crystal, symmetry, system, method, result
OF, C2, -, r2SCAN+rVV10, magnetic moment per atom 0.00 μB/atom
Sc4Zr3O12, "R3, no. 146", (21-31) surface plane, r2SCAN, E_surf 1.15 J/m^2
Lu3AsSeS, Imm2, -, r2SCAN+rVV10, bulk modulus 97 GPa
BeZn8As6, "P-1, no. 2", -, r2SCAN, G 33 GPa; Young's modulus 84 GPa
CdBe4Te5, "P-4m2, no. 115", temperature: 300, r2SCAN+rVV10, "average LTC at 300 K excluding isotope scattering, from r2SCAN Boltzmann transport calculations 14.81 W m-1 K-1; relative weight of four-phonon processes in the scattering of heat-conducting phonons at 300 K (r2SCAN Boltzmann transport) 12.1 %; Λ at κ_cum/κ_L = 0.5 (r2SCAN phonon BTE, 300 K) 61.0 nm"
Ca4Zn2Te3, "P-3m1, no. 164", (11-28) surface plane, r2SCAN+rVV10, electron work function 3.54 eV
Ti2RuO6, P42/mnm, -, r2SCAN+U, formation energy from the elements -2.52 eV atom⁻¹
AlWO4, "C2/m, no. 12", temperature: 300, HSE06, c-axis κ_l at T = 300 K obtained by solving the BTE at the HSE06 level 25.89 W m-1 K-1
Y4BiTiTe4, "I4/m, no. 87", -, r2SCAN, bulk modulus 59 GPa
ScIn2S4, "C2/m, no. 12", -, r2SCAN+rVV10, V/N 23.0 Å3/atom
Ba2OSe, "Pnma, no. 62", -, r2SCAN+rVV10, magnetic moment per atom 0.00 μB/atom
pyrochlore Bi2Ir2O7, -, -, SCAN, formation energy from the elements -1.05 eV atom⁻¹